r2SCAN+rVV10//rev-vdW-DF2 run on SiH3CH3 adsorbed on Si-terminated tetragonal MoSi2(112) precovered with 3.6 (Cp) per nm², 1.65 nm² cell (remark: the same calculation in rev-vdW-DF2 missed its lab check on clean surfaces; the search may have missed a lower arrangement of the layer) finished: adsorption energy E_ads (negative = bound) = -0.32 eV
optB88-vdW//rev-vdW-DF2 run on I adsorbed as a single atom on NiSi(111) with Ni/Si termination and 1.7 CH2CHCH2 units per nm² preadsorbed, 1.16 nm² cell (remark: the same calculation in rev-vdW-DF2 missed its lab check on clean surfaces) finished: adsorption energy E_ads (negative = bound) = -2.90 eV, change in E_ads with respect to the pristine surface (positive = less strongly bound) = -0.10 eV
rev-vdW-DF2 run on CH3 adsorbed on Al-terminated γ-TiAl(110) precovered with 17.5 F per nm², 1.37 nm² cell (remark: this method missed its lab check on clean surfaces; the surface itself rearranges; the layer rearranges into a lower form than its reference; the layer has a lower arrangement that the search missed; the search may have missed a lower arrangement of the layer; may include a further rebuilding of the surface) finished: adsorption energy E_ads (negative = bound) = -2.53 eV, change in E_ads with respect to the pristine surface (positive = less strongly bound) = -0.66 eV
optB88-vdW//rev-vdW-DF2 run on CH3CH2OH(ads) on PF3-precovered Rh(111) with a PF3 areal density of 3.0 × 10^14 cm⁻², 1.01 nm² cell (remark: the same calculation in rev-vdW-DF2 missed its lab check on clean surfaces) finished: adsorption energy E_ads (negative = bound) = -0.98 eV, change in E_ads with respect to the pristine surface (positive = less strongly bound) = -0.17 eV
r2SCAN+rVV10 run on SiH3(NiPr2) adsorbate on the clean (110) face of rutile-structured SnO2, coverage 0.78 per nm², intact (remark: not checked against measurements; depends on the slab's thickness; at best metastable, as a reacted form is lower in r2SCAN+rVV10) finished: adsorption energy (negative if bound) = -1.51 eV
RPBE-D3//r2SCAN+rVV10 run on dicobalt hexacarbonyl tert-butylacetylene adsorbed on fluorinated rutile TiO2(110), with 5.2 terminal F and 5.2 bridging F per nm², coverage 0.65 per nm², intact (remark: not checked against measurements; its spin isn't that in which it was relaxed; the gap nearly closes, so it's sensitive to the cell and method; depends on the slab's thickness; the surface is metastable, as it has a lower form) finished: adsorption energy (negative if bound) = -0.95 eV
RPBE-D3//r2SCAN+rVV10 run on TMCS adsorbed on a bare GaSb(110) surface, coverage 0.63 per nm², intact (remark: the same calculation in r2SCAN+rVV10 missed its lab check) finished: adsorption energy (negative if bound) = -0.44 eV
r2SCAN+rVV10//rev-vdW-DF2 run on RuCl2(CO)3 adsorbed on Al-terminated RuAl(100) precovered with 14.9 Al per nm², 1.61 nm² cell (remark: the same calculation in rev-vdW-DF2 missed its lab check on clean surfaces; the surface itself rearranges; it may split as it lands; the layer is metastable) finished: adsorption energy E_ads (negative = bound) = -4.61 eV
optB88-vdW//rev-vdW-DF2 run on SiH2I2* on NiSi2(111) (Si-terminated) with 7.8 Cl per nm² pre-adsorbed, 1.15 nm² cell (remark: the same calculation in rev-vdW-DF2 missed its lab check on clean surfaces) finished: adsorption energy E_ads (negative = bound) = -0.46 eV, change in E_ads with respect to the pristine surface (positive = less strongly bound) = 0.18 eV
rev-vdW-DF2//r2SCAN+rVV10 run on CO adsorbed on α-cristobalite SiO2(101) with 4.9 Cl per nm², coverage 0.61 per nm², intact (remark: not checked against measurements) finished: adsorption energy (negative if bound) = -0.13 eV
r2SCAN+rVV10//rev-vdW-DF2 run on CO adsorbed on Ru/Si-terminated CsCl-type RuSi(110) precovered with 8.2 SiCl per nm², 0.97 nm² cell (remark: the same calculation in rev-vdW-DF2 missed its lab check on clean surfaces; the layer rearranges into a lower form than its reference; the search may have missed a lower arrangement of the layer; the layer is metastable) finished: adsorption energy E_ads (negative = bound) = -0.99 eV, change in E_ads with respect to the pristine surface (positive = less strongly bound) = 0.89 eV
ωB97M-V//r2SCAN+rVV10 run on CH4 on fluorine-treated MgO(111), bridging F density 13.1 nm⁻², coverage 1.09 per nm², intact (remark: not checked against measurements) finished: adsorption energy (negative if bound) = -0.11 eV
rev-vdW-DF2 run on Cl/WSi2(112) (tetragonal, Si termination, Br precoverage 6.4 nm⁻²), 1.24 nm² cell (remark: this method missed its lab check on clean surfaces; the surface itself rearranges; the layer rearranges into a higher form than its reference, and a lower one may exist; the layer has a lower arrangement that the search missed) finished: adsorption energy E_ads (negative = bound) = -3.21 eV, change in E_ads with respect to the pristine surface (positive = less strongly bound) = 0.60 eV
rev-vdW-DF2//r2SCAN+rVV10 run on HCOOH adsorbed on fluorinated bixbyite In2O3(111), with 3.4 bridging F per nm², coverage 0.56 per nm², intact (remark: not checked against measurements; at best metastable, as a reacted form is lower in r2SCAN+rVV10; a bond of the surface opens) finished: adsorption energy (negative if bound) = -1.15 eV
r2SCAN+rVV10//rev-vdW-DF2 run on SiHCl3 adsorbed on Si-terminated ZrSi2(021) (axes c < a < b) (remark: the same calculation in rev-vdW-DF2 missed its lab check) finished: adsorption energy E_ads (negative = bound) = -0.39 eV, ΔEf (vs. HCl(g), SiH4(g), H2(g)) = -2.93 eV
ωB97M-V//r2SCAN+rVV10 run on C2H6 adsorbed on hydroxylated wurtzite ZnO(0001) with 5.6 bridging OH per nm², coverage 0.92 per nm², intact (remark: not checked against measurements; the slab has an unscreened polarization field) finished: adsorption energy (negative if bound) = -0.35 eV